Computed values

[r²SCAN+rVV10] clean NiAl(110) slab, surface Al atom (bonded to 6 Ni and 4 Al, and to N of the adsorbate; 0.1 Å above the adsorbate-free surface's top heavy atom) beside intact adsorbed NH2, adsorbate coverage of 1.08 per nm²: Al-Ni bond length (min) = 2.44 Å, maximum Al–Ni bond length = 2.65 Å, shortest Al–Al bond length = 2.85 Å, longest Al–Al bond length = 3.01 Å, interatomic distance of the Al-N bond (substrate to adsorbate) = 1.91 Å